First-principles data

According to r²SCAN, B2IrW2 [#71] has a mean Bader charge (W) of 1.02 e, a mean Bader charge (Ir) of -1.00 e and a mean Bader charge (B) of -0.52 e.
At the r2SCAN+rVV10 level, AuTeSe [P2/c] shows a mean Bader charge (Au) of -0.07 e, a mean Bader charge (Te) of 0.27 e and a mean Bader charge (Se) of -0.20 e.
At the r²SCAN level, zircon-type yttrium phosphate shows a mean Bader charge (Y) of 2.35 e, a mean Bader charge (P) of 3.88 e and a mean Bader charge (O) of -1.56 e.
According to r2SCAN+U, MgO12P3TiW [#9] has a mean Bader charge (Mg) of 1.80 e, a mean Bader charge (Ti) of 2.16 e, a mean Bader charge (W) of 2.64 e, a mean Bader charge (P) of 3.91 e and a mean Bader charge (O) of -1.53 e.
At the r²SCAN level, Ca3Rh [#62] shows a mean Bader charge (Ca) of 1.10 e and a mean Bader charge (Rh) of -3.31 e.
At the r²SCAN level, Zr2Ti4C3Sb3 [C2/c] shows a mean Bader charge (Zr) of 1.66 e, a mean Bader charge (Ti) of 1.50 e, a mean Bader charge (C) of -2.14 e and a mean Bader charge (Sb) of -0.97 e.
According to r²SCAN, Zr5Re24 [I-43m] has a mean Bader charge (Zr) of 1.65 e and a mean Bader charge (Re) of -0.34 e.
According to r²SCAN, Ag2Au2La [#139] has a mean Bader charge (La) of 1.68 e, a mean Bader charge (Ag) of 0.01 e and a mean Bader charge (Au) of -0.84 e.